We ran DFT-PBE on a sheet of Bi2InSbTe6 (remark: doubtful) and found that its ionization potential is 5.3 eV. We ran DFT-PBE on a rutile hafnium dioxide(110) slab (slab thickness = 10.4 Å) and found that its ionization potential is 6.9 eV. We ran DFT-r2SCAN on a B2NP(11-20) slab (space group No. 160) (slab thickness = 13.0 Å) and found that its ionization potential is 4.7 eV. We ran DFT-r2SCAN on the (110) surface of β-HgS (space group F-43m) (4.2 Å film) and found that its ionization potential is 5.7 eV. In experiments on HgS (phase not stated), the ionisation energy is 5.9 eV (photoelectric threshold).